First-principles data

- TaPO5 (P4/nmm), Ge substituting for P, 1 in 8: r2SCAN+D3(BJ) computed widest gap near the Fermi level 4.314 eV, computed gap between filled and empty levels 0.000 eV
- Co3Ni5Pd2 (#8): DFT (r2SCAN) density of states within about 0.4 eV of the Fermi level 1.062 states/eV per atom, spin polarisation near the Fermi level -73.37 %, largest spin moment on one atom 2.115 μB
- Ba3LaMg4 (#123): DFT (r2SCAN) density of states within about 0.2 eV of the Fermi level 0.855 states/eV per atom
- Ba5O14V5 (#164), yttrium incorporated on the barium sublattice (9-fold site), sublattice concentration 1/5: BLYP (remark: doubtful: it includes the strain energy of another functional's geometry) substitution energy 0.8 eV
- corundum-type indium sulphide, yttrium incorporated on the indium sublattice, 25% Y doping: RS-DDH computed widest gap near the Fermi level 2.078 eV, computed gap between filled and empty levels 2.078 eV [measured: undoped In2S3 (β, I41/amd): band gap 2.0 eV]
- CoMo3V4 (#123): N12 density of states within about 0.4 eV of the Fermi level 1.010 states/eV per atom, spin polarisation near the Fermi level 7.90 %, largest spin moment on one atom 0.873 μB
- SSe5Zn6 (#25), arsenic incorporated on the selenium sublattice (site 2 of 3), sublattice concentration 1/10: TM (remark: doubtful: it includes the strain energy of another functional's geometry) substitution energy 2.0 eV
- Ni7Si3(100) (#12), 6.0 Å slab: DFT (r2SCAN) surface energy 2.1 J/m²
- Mo5NbTa2(100) (#139), 6.7 Å slab: DFT (PBEsol) density of states within about 0.2 eV of the Fermi level 1.089 states/eV per atom
- CuGaSTe(010) (#9), 8.0 Å slab: DFT (PBEsol) electron affinity 3.9 eV
- SSb2Y3 (#164): r2SCAN+rVV10+SOC density of states within about 0.4 eV of the Fermi level 0.284 states/eV per atom
- N2Zr3 (#167), neutral native zirconium interstitial, supercell size: 30 atoms: DFT (r2SCAN) density of states within about 0.4 eV of the Fermi level 0.462 states/eV per atom
- Mo2S8WZr (#187), neutral sulfur-site vacancy (site 4 of 4), supercell size: 36 atoms: r2SCAN+SOC density of states within about 0.4 eV of the Fermi level 0.189 states/eV per atom
- As2O12PY3 (#21): DFT (LDA) (remark: doubtful: it includes the strain energy of another functional's geometry) energy of mixing from YPO4 and YAsO4 in the P6222 structure 1.521 meV/atom
- Al2ScSi(100) (#119), 3.9 Å slab: r2SCAN+D3(BJ) density of states within about 0.2 eV of the Fermi level 0.667 states/eV per atom
- RbSTl(11-20) (#156), 6.4 Å slab: HISS computed band gap 2.3 eV
- Co4FeSi3 (#65): DFT (PBEsol) net moment 0.2 μB per atom
- CdAl4P4Se (R3m), neutral Al-on-P antisite (site 1 of 4), 40-atom cell, from the pure elements: PET-OMat-S (machine-learned potential) defect formation energy 3.4 eV
- NaMgLaWO6 (C2/m), Pb substituting for Na, 1 in 4: DFT (PBEsol) (remark: doubtful: the moment doesn't fit the electron count, so bands are partly filled on this k-mesh) net spin moment of the cell 0.777 μB, largest spin moment on one atom 0.097 μB
- AsGa2N (#160), neutral arsenic-site vacancy, 28-atom cell, μi = μi(pure element): TPSS (remark: doubtful: it includes the strain energy of another functional's geometry) defect formation energy -0.1 eV
- NbCu2 (P6/mmm), (10-10) surface, 11.0 Å film: DFT (r2SCAN) mean distance to the nearest neighbour 2.501 Å, distance between the film's outermost nuclei 9.851 Å, shortest distance between two atoms 2.459 Å
- As4HgIn7P4 (#1), dopants close together: hybrid DFT (HSE06) (remark: doubtful: it includes the strain energy of another functional's geometry) interaction energy of the pair (negative for attraction) -0.097 eV
- AgMo5 (#12), neutral silver antisite on the molybdenum site (site 3 of 3), silver-rich, 36 atoms/cell: hybrid DFT (HSE06) (remark: doubtful: it includes the strain energy of another functional's geometry) defect formation energy 1.5 eV
- MgZn7S7Se (P3m1), neutral Zn vacancy (site 2 of 7), 48-atom cell: DFT (r2SCAN) (remark: doubtful: the moment doesn't fit the electron count, so bands are partly filled on this k-mesh) computed widest gap near the Fermi level 2.205 eV, computed gap between filled and empty levels 0.000 eV